Simulation summary

compound; space group; case; functional; remark; result
W; Im-3m; B trapped at a vacancy, vacancies in equilibrium, under 1 bar each of B2H6 and H2, if no compound forms; RPBE on rescaled r²SCAN geometries; not checked against measurements; "log10 of the solubility in B atoms per host atom (100 °C) -28.4; log10 of the solubility in B atoms per host atom (400 °C) -12.8; log10 of the solubility in B atoms per host atom (800 °C) -5.5"
OsAl; No. 221; B in an interstitial position, under 1 bar each of B2H6 and H2, if no compound forms; r²SCAN+rVV10 on rescaled r²SCAN geometries; not checked against measurements; log10 of the solubility in B atoms per host atom (100 °C) -7.0
Co; No. 225; B in an interstitial position, ferromagnetic, under 1 bar each of B2H6 and H2, if no compound forms; RPBE; "this method missed its lab check on heats of solution; beyond the dilute limit, so only a formal value"; "log10 of the solubility in B atoms per host atom (100 °C) 1.3; log10 of the solubility in B atoms per host atom (400 °C) 3.0; log10 of the solubility in B atoms per host atom (800 °C) 3.9"